{"compound": "Ge(111):Cl (1 ML Cl on the top Ge atoms) after adsorption of 0.8 O per nm²", "system": "reaction 1/2 O2(g) → O(surface), simulation cell with a 1.25 nm² cross-section parallel to the surface", "method": "r2SCAN+rVV10", "remark": "this method missed its lab check on metals; a rebuilt layer, which a real surface needn't reach", "integral reaction energy at this coverage, averaged from zero coverage [eV]": -1.58}